When Ga2 Mg1 O4 (Imma, #74) is calculated with HSE06 hybrid DFT, the calculated smallest valence-to-conduction band separation at the same k-point is 4.60 eV, the calculated energy gap including spin-orbit interaction is 4.60 eV, the theoretical density is 5.30 g/cm3 and the energy above the lowest-energy combination of other phases is 7 meV per atom. As measured, Ga2 Mg1 O4 (spinel, Fd-3m) has a density of 5.298 g/cm³ (X-ray density).
When CuZnAsO4 (R3) is calculated with HSE06 hybrid DFT, the calculated smallest valence-to-conduction band separation at the same k-point is 1.59 eV, the calculated energy gap including spin-orbit interaction is 1.55 eV, the theoretical density is 4.59 g/cm3 and the energy above the lowest-energy combination of other phases is 37 meV per atom.